Simulation summary

Q: What does GGA-PBEsol give for Sc₃AlN₄ [Pmmm]?
A: The mass density is 4.285 g/cm^3, the average nearest-neighbor distance ⟨dNN⟩ is 2.157 Å, the cell length a is 3.092 Å, the cell length b is 4.423 Å, the lattice constant c is 6.173 Å and the average nearest-neighbor distance at the 6-coordinate Al site is 2.150 Å.

Q: What does GGA-PBEsol give for K2TaVO6 [Fm-3m]?
A: The mass density is 5.746 g/cm^3, the average nearest-neighbor distance ⟨dNN⟩ is 2.073 Å, the cell length a is 7.772 Å and the average nearest-neighbor distance at the 6-coordinate V site is 1.891 Å.

Q: What does GGA-PBEsol give for CdLa₂Ba₂O₆ [I4/mmm]?
A: The mass density is 6.279 g/cm^3, the average nearest-neighbor distance ⟨dNN⟩ is 2.255 Å, the cell length a is 4.058 Å, the lattice constant c is 24.44 Å and the average nearest-neighbor distance at the 4-coordinate Cd site is 2.029 Å.

Task: estimate the GGA-PBEsol result for HfV2GeO8 [P-4m2].
Answer: mass density 6.838 g/cm^3, average nearest-neighbor distance ⟨dNN⟩ 1.904 Å, cell length a 3.358 Å, lattice constant c 10.36 Å and average nearest-neighbor distance at the 4-coordinate V site 1.884 Å

Task: estimate the GGA-PBEsol result for HfZrPb₂O₆ [P4mm].
Answer: mass density 9.113 g/cm^3, average nearest-neighbor distance ⟨dNN⟩ 2.130 Å, cell length a 5.811 Å, lattice constant c 4.210 Å and average nearest-neighbor distance at the 5-coordinate Hf site 2.047 Å

Q: What does r²SCAN give for Co₂NiTe₄ [Fd3̄m]?
A: The mass density is 7.795 g/cm^3, the average nearest-neighbor distance ⟨dNN⟩ is 2.471 Å, the cell length a is 10.54 Å and the average nearest-neighbor distance at the 4-coordinate Te site is 2.520 Å.

Task: estimate the GGA-PBEsol result for FeCoNi6 [P4/mmm].
Answer: mass density 9.227 g/cm^3, average nearest-neighbor distance ⟨dNN⟩ 2.454 Å, cell length a 3.475 Å, lattice constant c 6.959 Å and average nearest-neighbor distance at the 12-coordinate Fe site 2.462 Å

Q: What does GGA-PBEsol give for Pt₆Pd₂GeSi₇ [Pm]?
A: The mass density is 11.46 g/cm^3, the average nearest-neighbor distance ⟨dNN⟩ is 2.429 Å, the cell length a is 8.179 Å, the cell length b is 3.581 Å, the lattice constant c is 8.196 Å and the β angle of the conventional unit cell is 93.75 degrees.